{"formula": "Cs2ZnGeCl6", "sg": "Fm-3m", "xc": "vdW-DF3-opt1", "energy of formation [eV per atom]": -1.62}
{"formula": "AgCo7", "sg": "P4/mmm", "xc": "SevenNet-l3i5 (machine-learned potential)", "volume [Å³ per atom]": 11.8}
{"formula": "Sr3Ca3SnS8", "sg": "R-3m", "case": "uniaxial [11-20] strain of +3%", "xc": "r2SCAN meta-GGA", "volume [Å³ per atom]": 26.7}
{"formula": "LiSr2BiO", "sg": "P4/mmm", "xc": "HSE06 hybrid DFT", "theoretical band gap [eV]": 0.45}
{"formula": "InPO4", "sg": "I-4", "xc": "SevenNet-0+D3(BJ) (machine-learned potential)", "lowest optical phonon at the zone centre (negative if imaginary) [cm⁻¹]": 107.8}
{"formula": "MgTiSe3", "sg": "R-3", "case": "on the lattice of MgSiSe3", "xc": "PBEsol+DMFT", "largest lasting moment of a d shell in the paramagnet [μB]": 0.000, "largest instantaneous moment of a d shell [μB]": 1.450}
{"formula": "EuPtSn2Si", "sg": "I4mm", "xc": "LDA+U", "net moment [μB per atom]": 1.40}
{"formula": "NiPd5", "sg": "P-62m", "xc": "HSE06 hybrid DFT", "density of states within about 0.2 eV of the Fermi level [states/eV per atom]": 0.597, "spin polarisation near the Fermi level [%]": -66.43, "largest spin moment on one atom [μB]": 1.270}
{"formula": "MoSnS2Se2", "sg": "P-6m2", "xc": "r2SCAN+D3(BJ)", "density of states within about 0.2 eV of the Fermi level [states/eV per atom]": 0.293}
{"formula": "W2Mo", "sg": "Fmmm", "xc": "r2SCAN+SOC", "density of states within about 0.2 eV of the Fermi level [states/eV per atom]": 0.428, "mean Fermi velocity [10⁵ m/s]": 7.645}
{"formula": "CrC2", "sg": "P6/mmm", "xc": "DFT (PBEsol)", "remark": "not the ground state", "volume [Å³ per atom]": 7.7}
{"formula": "HfTaAg", "sg": "P4/nmm", "xc": "DFT (PBEsol)", "resistivity times mean free path, ρλ (in the basal plane) [10⁻¹⁶ Ω m²]": 8.092, "resistivity times mean free path, ρλ (along c) [10⁻¹⁶ Ω m²]": 17.34, "Poisson's ratio (Hill average)": 0.319, "longitudinal speed of sound in a polycrystal [km/s]": 4.080, "transverse speed of sound in a polycrystal [km/s]": 2.103, "elastic Debye temperature [K]": 265.8}
{"formula": "In4NAs3", "sg": "P3m1", "case": "at 4.5 gigapascals", "xc": "GFN1-xTB (tight binding)", "lowest optical phonon at the zone centre (negative if imaginary) [cm⁻¹]": -36.06}
{"formula": "In3GaSeS3", "sg": "Pm", "case": "biaxially strained by -3% in the (001) plane, cell otherwise fixed", "xc": "HSE06 hybrid DFT", "lowest optical phonon at the zone centre (negative if imaginary) [cm⁻¹]": 43.01}
{"formula": "LaSnSbSe6", "sg": "P312", "xc": "MACE-MPA-0 (machine-learned potential)", "shear modulus (Hill average) [GPa]": 9.03, "Young's modulus (Hill average) [GPa]": 25.47, "elastic constant C11 [GPa]": 63.88, "elastic constant C12 [GPa]": 47.15, "elastic constant C13 [GPa]": 37.61, "elastic constant C33 [GPa]": 56.18}
{"formula": "GdYIr3Ga", "sg": "R3m", "case": "at 8 GPa", "xc": "r2SCAN meta-GGA", "theoretical band gap [eV]": 0.00}
{"formula": "GaAl2PN2", "sg": "P3m1", "xc": "DFT (PBEsol)", "density [g/cm³]": 3.714, "mean distance to the nearest neighbour [Å]": 1.991, "lattice constant a [Å]": 3.335, "lattice constant c [Å]": 8.480, "mean distance from the N site to its 4 nearest neighbours [Å]": 1.987}
{"formula": "Hg3Al3Sb3SO2", "sg": "Cm", "xc": "DFT (PBEsol)", "remark": "without LO-TO splitting", "top optical phonon [cm⁻¹]": 780}
{"formula": "Na2CdPbS2Se2", "sg": "Fmm2", "xc": "DFT (PBEsol)", "volume [Å³ per atom]": 29.1}
{"formula": "CsGaSe2", "sg": "C2/c", "case": "at 2 GPa", "xc": "DFT-LDA", "theoretical band gap [eV]": 2.20}
{"formula": "ordered Cd0.75Hg0.25Se", "sg": "P3m1", "xc": "DFT-LDA", "theoretical band gap [eV]": 0.00}
{"formula": "LuAuF6", "sg": "R-3", "xc": "SevenNet-l3i5 (machine-learned potential)", "remark": "doubtful: it relaxed to a cell whose proportions differ from the given one's by over 8%; without LO-TO splitting", "top optical phonon [cm⁻¹]": 497}
{"formula": "Ir4Cu", "sg": "I4/m", "xc": "PET-OMat-S (machine-learned potential)", "shear modulus (Hill average) [GPa]": 136.5, "Young's modulus (Hill average) [GPa]": 352.8, "elastic constant C11 [GPa]": 430.4, "elastic constant C12 [GPa]": 211.2, "elastic constant C13 [GPa]": 210.6, "elastic constant C33 [GPa]": 426.5}
{"formula": "PtGeTe", "sg": "P213", "xc": "GAM", "volume [Å³ per atom]": 22.4}